## NF3 adsorbed on dehydrated a-SiO2 with strained, exposed Si sites and a free OH density of 1.4 nm⁻², associative (non-dissociative) adsorption at 0.69 nm⁻²
ωB97M-V//r²SCAN+rVV10 results
remark: the same calculation in r2SCAN+rVV10 missed its lab check; one small patch, and a learned potential made the glass; the surface is metastable, as it has a lower form; at best metastable, as a reacted form is lower in r2SCAN+rVV10
adsorption energy (negative if bound): -0.34 eV

## HfCl4 adsorbed on Cl-terminated Si(111), with one Cl on each top Si atom, associative (non-dissociative) adsorption at 0.87 nm⁻²
CCSD(T)-corrected RPA+rSE//r²SCAN+rVV10 results
remark: not checked against measurements
adsorption energy (negative if bound): -0.34 eV

## HNMe2 adsorbed on fluorinated monoclinic HfO2(-111), with 18.3 F per nm², associative (non-dissociative) adsorption at 0.76 nm⁻²
rev-vdW-DF2//r²SCAN+rVV10 results
remark: not checked against measurements; the surface is metastable, as it has a lower form; a bond of the surface opens
adsorption energy (negative if bound): -1.17 eV

## SiF2 adsorbed on bare α-Al2O3(0001), coverage 0.73 per nm², intact
rev-vdW-DF2//r²SCAN+rVV10 results
remark: not checked against measurements; partly dissociated, with a bond stretched by over 18%; at best metastable, as a reacted form is lower in r2SCAN+rVV10
adsorption energy (negative if bound): -1.82 eV